Simulation summary

We ran GLLB-SC on zinc-blende GeSi (F-43m) and found that its theoretical minimum direct gap minus fundamental gap from GLLB-SC is 1.33 eV.
We ran GLLB-SC on Zn2GaSbN4 (Pmn21) and found that its theoretical minimum direct gap minus fundamental gap from GLLB-SC is 0.00 eV.
We ran GLLB-SC on LiHfIrSn (F-43m) and found that its theoretical minimum direct gap minus fundamental gap from GLLB-SC is 0.63 eV.
We ran GLLB-SC on sodium rhodium oxide (NaRhO2) (Fd-3m, cubic) and found that its theoretical minimum direct gap minus fundamental gap from GLLB-SC is 0.09 eV.